Crystal, Symmetry, Case, Theory, Remark, Result
Ca4In2N, #141, r2SCAN structure, r²SCAN with spin–orbit coupling + Boltzmann transport with a constant mean free path, the same calculation in r2SCAN missed its lab check; so anisotropic that a polycrystal's value can lie far from the mean, ordinary weak-field Hall coefficient at 295 K (negative if electron-like) (field along a) 14.7 ×10⁻¹⁰ m³/C; ordinary weak-field Hall coefficient at 295 K (negative if electron-like) (field along c) 6.55 ×10⁻¹⁰ m³/C; ordinary weak-field Hall coefficient at 295 K (negative if electron-like) (averaged over directions) 12.0 ×10⁻¹⁰ m³/C
bare amorphous InGaZnO4, -, "Cl atom (in ClMoO2; bonded to Mo) of reacted MoO2Cl2 (split into ClMoO2 (on Ga and O) and Cl (on Zn)), coverage 0.86 per nm²", HSE06 ΔSCF on r²SCAN+rVV10 geometries, "not checked against measurements; one small patch, and a learned potential made the glass; other products may be lower", core-level Cl 2p3/2 binding-energy shift (relative to Cl bonded to Mo in gaseous MoO2Cl2) -0.42 eV
[Co(H2O)6]²⁺(aq) + C2H3N3(aq) ⇌ [Co(C2H3N3)(H2O)5]²⁺(aq) + H2O, -, "ligand, in any protonation state: 1,2,4-triazole", ωB97M-V/SMD//B3LYP-D4 with no outer waters, this method missed its lab check; the method's mean absolute error on like measurements is 8.1 log units, log10 of the binding constant at 25 °C 2.0; standard Gibbs energy of reaction at 25 °C -11.7 kJ/mol
the gas-phase reaction Ir(cod)Cp → Ir(cod) + Cp, -, "cod: 1,5-cyclooctadiene", CCSD(T)//PBE0-D3(BJ), not checked against measurements, reaction enthalpy at 298 K 484.0 kJ/mol